DFT results

compound, method, remark, rate per path of hopping along the step's foot (25 °C) [s⁻¹], rate per path of hopping along the step's foot (100 °C) [s⁻¹], rate per path of hopping along the step's foot (250 °C) [s⁻¹], rate per path of hopping along the step's foot (400 °C) [s⁻¹]
single Ti adatom at a close-packed step on vicinal Au(100), transition-state theory on PBEsol with r2SCAN+rVV10's prefactor, "the same calculation in r2SCAN+rVV10 missed its lab check on barriers; the adatom is metastable, as it's lower once it enters or rearranges the surface", 60, 9100, 2.8e+06, 6.7e+07
a single Ta adatom at a close-packed step of V(110), transition-state theory on RPBE with PBEsol's prefactor, "the same calculation in r2SCAN+rVV10 missed its lab check on barriers; the adatom is metastable, as it's lower once it enters or rearranges the surface", 5.5e+07, 4.5e+08, 4.9e+09, 1.8e+10
isolated Au adatom on Ag(111) at an A step (square microfacet), transition-state theory on r2SCAN+rVV10, this method missed its lab check on barriers, 2.1e+06, 3.4e+07, 8.1e+08, 4.7e+09
"Au/Ru(0001) (single adatom, B step, triangular microfacet)", transition-state theory on PBEsol, the same calculation in r2SCAN+rVV10 missed its lab check on barriers, 1100, 72000, 8.7e+06, 1.2e+08
a single Sn adatom at a B step (with a triangular microfacet) of Ir(111), transition-state theory on PBEsol with r2SCAN+rVV10's prefactor, the same calculation in r2SCAN+rVV10 missed its lab check on barriers, 16000, 660000, 4.4e+07, 4.6e+08